{"formula": "orthorhombic Sb₂Se₃", "case": "Bi(Se) center, substitutional on Wyckoff letter c (multiplicity 4), antimony coordination number 3, mean neighbour distance 2.87 Å", "xc": "HSE06", "dNN(Bi–Se) at q = +1 [Å]": 2.72, "displacement of Bi from the lattice site in charge state +1 [Å]": 0.72, "dNN(Bi–Sb) at q = -1 [Å]": 2.91, "displacement of Bi from the lattice site in charge state -1 [Å]": 0.22}